Calculated properties

DFT (LDA) run on ordered Sn0.8Ge0.2S0.8Se0.2 (space group Cm, monoclinic), antimony on the tin site (Sb(Sn)) (site 1 of 4), on 1 of 12 sublattice sites (remark: doubtful: it includes the strain energy of another functional's geometry) finished: energy of substitution = 0.97 eV